Calculated properties

Formula & System & Functional & Remark & Adsorption energy ΔE$_{ads}$ (exothermic negative) [eV] \\
\hline
NH-precovered Rh(111) (7.9 NH per nm²) with adsorbed H$_{2}$ & 1.01 nm² cell & rev-vdW-DF2 & this method missed its lab check on clean surfaces & -0.11 \\
SiH$_{4}$* on Si-terminated C54-TiSi$_{2}$(111) with 10.3 preadsorbed CH$_{3}$* per nm² & 1.36 nm² cell & optB88-vdW//rev-vdW-DF2 & the same calculation in rev-vdW-DF2 missed its lab check on clean surfaces; the surface itself rearranges; the layer has a lower arrangement that the search missed; may include a further rebuilding of the surface & -0.30 \\